DFT results

| Compound | Space group | System | Method | Remark | Activation energy of diffusion at a fixed vacancy concentration [eV] |
|---|---|---|---|---|---|
| titanium silicide (TiSi2) | Cmcm, No. 63 | Hf diffusing by the vacancy mechanism, Ti-site substitution plus Ti vacancy, a < c < b cell convention | optB86b-vdW on r2SCAN geometries | the same calculation in r2SCAN missed its lab check | 5.31 |